Calculated properties

1. transition state for hydrolytic cleavage of the Sc-N bond of the ScF<sub>2</sub>(H<sub>2</sub>O)-NHSc(OH)<sub>2</sub>(H<sub>2</sub>O) cluster of ScN under acid attack by H<sub>3</sub>O⁺ in water, 3 further explicit waters, etchant at 1 mol/L, hydrolysis; at this point: Sc-N breaks and H transfer: ωB97M-V/SMD//B3LYP-D4 Wiberg bond index (WBI) for the Sc-N bond to the departing group 0.11, central Sc atomic charge (IAO) 1.50 e, leaving N atom charge (IAO) -0.99 e